When Se substituting for As in Sn4As3P in Pm-3m (1 in 12) is calculated with GGA-PBEsol, the density of states within about 0.4 eV of the Fermi level is 0.352 states/eV per atom.
When neutral N in an interstitial position in W2C in Pbcn (24 atoms per supercell) is calculated with LAK, the density of states within about 0.4 eV of the Fermi level is 0.475 states/eV per atom.
When NbW2MoSe8 in P-6m2 is calculated with r²SCAN, the density of states within about 0.4 eV of the Fermi level is 0.226 states/eV per atom.
We ran LAK on Pt6LiPd3 in Pm and found that its density of states within about 0.4 eV of the Fermi level is 1.087 states/eV per atom.
We ran r²SCAN on TiWAl4 in Amm2 and found that its density of states within about 0.4 eV of the Fermi level is 0.535 states/eV per atom.
When HfZr2TiN4 in P4/mmm is calculated with LDA (VWN), the density of states within about 0.4 eV of the Fermi level is 0.394 states/eV per atom.
We ran GGA-PBE on Pb2Ge5Si5 in P3m1 and found that its density of states within about 0.4 eV of the Fermi level is 0.104 states/eV per atom.
When Ga3AlN3As in P3m1 is calculated with GGA-PBEsol, the density of states within about 0.4 eV of the Fermi level is 0.132 states/eV per atom.
We ran GGA-PBE on fluorite-type NbH2 in Fm-3m and found that its density of states within about 0.4 eV of the Fermi level is 0.361 states/eV per atom.
We ran GGA-PBEsol on O substituting for N (next to 6 Nb) in TaNb2N3 in P-6m2 (8.33% O) and found that its density of states within about 0.4 eV of the Fermi level is 0.104 states/eV per atom.
When NaCl-type GaAs is calculated with SCAN (remark: doubtful), the density of states within about 0.4 eV of the Fermi level is 0.472 states/eV per atom.
We ran DFT-LDA on SnPb2SiGe4 in Amm2 and found that its density of states within about 0.4 eV of the Fermi level is 0.093 states/eV per atom, its highest zone-centre vibration of the computed cell is 345.5 cm⁻¹ and its energy of mixing from SnSi3Ge4 and SnPb3Ge4 in the Amm2 structure is 30.10 meV/atom.
We ran r²SCAN on a Ga dopant on an Al site (next to 8 Al and 4 Cu) in CuAl3 in C2/m (site fraction 1/27) and found that its density of states within about 0.4 eV of the Fermi level is 0.318 states/eV per atom.
We ran SCAN on a neutral K monovacancy in Laves phase KBi2 (24 atoms per supercell) (remark: doubtful: the k-mesh, or the interpolation on it, may be too coarse) and found that its density of states within about 0.4 eV of the Fermi level is 0.262 states/eV per atom.
When Sn2S3Te in Ima2 is calculated with r²SCAN (remark: doubtful: the average over energy may be far from the value at the Fermi level itself, and can even change the other way), the density of states within about 0.4 eV of the Fermi level is 0.124 states/eV per atom.
We ran GGA-PBEsol on B substituting for Si (next to 1 C) in SnCSi6 in P-42m (1 in 24) and found that its density of states within about 0.4 eV of the Fermi level is 0.246 states/eV per atom.
We ran GGA-PBEsol on a neutral Ta vacancy in Ta2F in Fmmm (36-atom cell) and found that its density of states within about 0.4 eV of the Fermi level is 0.631 states/eV per atom.
When K2NaCoF6 in F-43m is calculated with PBE+U (remark: doubtful), the density of states within about 0.4 eV of the Fermi level is 0.383 states/eV per atom and the spin polarisation near the Fermi level is -100 %.
When Sn3CSi8 in C222 is calculated with GGA-PBEsol, the density of states within about 0.4 eV of the Fermi level is 0.140 states/eV per atom and the energy of mixing from SnSi2 and CSi2 in the I41/amd structure is 73.81 meV/atom.
We ran r²SCAN+D3(BJ)-ATM on a Sn dopant on a Nb site in Ta2NbWMo2 in Cmm2 (site fraction 1/4) and found that its density of states within about 0.4 eV of the Fermi level is 0.650 states/eV per atom.
We ran PBE+D3(BJ) on a S dopant on a Te site in ZrPtSe3Te in P3m1 (site fraction 1/4) and found that its density of states within about 0.4 eV of the Fermi level is 0.234 states/eV per atom.
When a W dopant on a Mo site in MoNbSe4 in P-6m2 (site fraction 1/4) is calculated with rev-vdW-DF2, the density of states within about 0.4 eV of the Fermi level is 0.403 states/eV per atom.
We ran GFN1-xTB (tight binding) on an As dopant on a Si site (next to 3 C and 1 Si) in Ge3Si3C2 in R3m (site fraction 1/12) and found that its density of states within about 0.4 eV of the Fermi level is 0.117 states/eV per atom.
We ran r²SCAN on an ultrathin sheet of Sn3GeTe2S2Se4 and found that its density of states within about 0.4 eV of the Fermi level is 0.197 states/eV per atom.